* a-SiO₂ with 4.1 F atoms/nm², etch step (*O)3SiF + HF(g) + H2O(g) → (*O)2SiF2 + *OH + H2O(g) (HF breaking the Si-O back bond, with H2O as the proton's relay), at the Si atom initially bonded to one F (1.56 Å) and three O (1.61, 1.62, 1.64 Å), 1.64 Å bond cleaved, 1.45 nm² surface cell: r2SCAN+rVV10 (remark: one patch of a glass that a learned potential made; one site of one small amorphous model; the surface is metastable, as it has a lower form) length of the new silicon–fluorine bond in the reaction product 1.57 angstrom, length of the new oxygen–hydrogen bond in the reaction product 0.96 angstrom